Calculated properties

r2SCAN predicts that a H interstitial defect (H_i) in BaZnIn (space group C2/m, #12) has an E_b of one added H atom of 0.48 eV, a relaxation volume of one H interstitial of 8.9 Å3 and a change in total cell magnetisation on addition of one hydrogen atom of 0.00 μB.
r2SCAN+rVV10 predicts that Y4As3Se (space group I4/mmm) has a net magnetization of 0.00 μB per atom.